DFT results

α-quartz SiO2 [P3221] by mBJ => theoretical bandgap energy 8.31 eV; vs lab value: band gap 9.0 eV (quartz, approximate)
Ga2NbTi [No. 47], (001) in-plane biaxial strain of -2.25%, no out-of-plane cell relaxation by SevenNet-l3i5 (machine-learned potential) (remark: without LO-TO splitting) => highest-frequency Γ mode without LO–TO splitting 293 1/cm
Zn2CdS3 [No. 156], biaxially strained by +2.4% in the (0001) plane by GGA-PBE (remark: without LO-TO splitting) => highest-frequency Γ mode without LO–TO splitting 316 1/cm
SnIn2CuO6 [No. 187], under 20 GPa pressure by DFT-LDA => net magnetization 0.10 μ_B/atom
Re2S2SeTe [No. 156] by LAK => density of states N(E) averaged over approximately EF ± 0.2 eV 0.462 states/eV per atom, spin polarization near the Fermi level 26.15 %, maximum local spin moment 1.107 μ_B
TaSiC2 [No. 156] by GGA-PBEsol => E_form 0.36 eV/atom
Pt3B [Pnma], on the lattice of Ni3B by GGA-PBEsol => density of states N(E) averaged over approximately EF ± 0.4 eV 0.385 states/eV per atom
GaIn3Se4 [No. 121] by r²SCAN => unit-cell parameter a 8.132 Å, c-axis lattice parameter 6.591 Å, calculated density 5.563 g/cm^3, nearest-neighbor distance averaged over all atoms 2.676 Å